Simulation summary

Ti<sub>2</sub>Ru<sub>6</sub>C in Fm-3m by mBEEF → energy of formation -0.32 eV per atom
Y<sub>3</sub>PdIn<sub>5</sub> in P-62m by AM05 (remark: doubtful: it includes the strain energy of another functional's geometry) → energy of formation -0.64 eV per atom
Rb2Cu2TiS4 in P42/mcm, +1% biaxial strain in the (001) plane, other dimensions held by WC → calculated smallest direct gap 1.876 eV
ScAlPAs in I4<sub>1</sub>md by PET-MAD-S 1.6 (machine-learned potential) → lowest optical phonon at the zone centre (negative if imaginary) -58.61 cm⁻¹
SnReF<sub>6</sub> in R-3 by DFT-LDA (remark: doubtful: it includes the strain energy of another functional's geometry) → energy of formation -2.21 eV per atom
Ba<sub>3</sub>SrGe<sub>2</sub>O<sub>8</sub> in Amm2 by mBJ → hole mass (harmonic mean over directions) 2.105 m_e
V2OH2F2 in C2/c, +1.2% shear strain between [010] and [001] by HSE06 hybrid DFT → largest spin moment on one atom 1.569 μB, energy relative to the unstrained cell 0.353 meV/atom, shear stress 0.852 GPa
InSiTe<sub>3</sub> in P-31m by r2SCAN meta-GGA → median energy of the optical transitions 3.611 eV